First-principles data

Within SevenNet-0 (machine-learned potential), Ru7Pt (P4/mmm) is found to have a formation energy of 0.04 eV per atom.
Within GGA-PBEsol, Hf3ZrFe8 (R3m) is found to have a formation energy of -0.35 eV per atom.
TaPbSe2 (P6_3/mmc) was studied in r²SCAN, where its formation energy equals -0.77 eV per atom.
MnPt3Ni12 (P4/mmm) was studied in r²SCAN, where its formation energy equals -0.11 eV per atom.